When a Zr atom (in C9H17N2Zr; bonded to 2 N and 5 C, and to O of the surface) of reacted ZrCp(NMe2)3 (split into C9H17N2Zr (on O and Zn) and C2H6N (on Ga)) on clean amorphous InGaZnO$_{4}$ surface (surface concentration Γ = 0.86 nm⁻²) is calculated with r2SCAN ΔSCF on r2SCAN+rVV10 geometries (remark: not checked against measurements; one small patch, and a learned potential made the glass; other products may be lower; less sure, as electrons probably drifted into a level that the hole pulls down; less sure for a transition metal in a compound), the core-level Zr 3d5/2 binding-energy shift (relative to Zr bonded to 3 N and 5 C in gaseous ZrCp(NMe2)3) is 2.02 eV and the final-state (screening) part of the Zr 3d5/2 shift (relative to Zr bonded to 3 N and 5 C in gaseous ZrCp(NMe2)3) is -0.86 eV.
We ran rev-vdW-DF2//r2SCAN+rVV10 on MeSO3H adsorbed on α-cristobalite SiO2(101) with 4.9 single silanols per nm² (associative (non-dissociative) adsorption at 0.61 nm⁻²) (remark: the same calculation in r2SCAN+rVV10 missed its lab check) and found that its adsorption energy (negative if bound) is -0.92 eV.